| Formula | Symmetry | System | Functional | Remark | C_Q(¹⁷O) [MHz] | net unpaired spin inside the atomic Voronoi polyhedron [electrons] |
|---|---|---|---|---|---|---|
| α-quartz silicon(IV) oxide | P3₂21, trigonal | As atom occupying a Si lattice site neighboring an Al atom occupying a Si lattice site, charge +1, spin 1/2, about C1 symmetry, nucleus: O with 2 Si at 1.59 to 1.63 Å, 2.58 Å from the atom with the most spin | r²SCAN on HSE06 geometries | HSE06, which gave the structure, may spread the hole too far | -4.86 | 0.082 |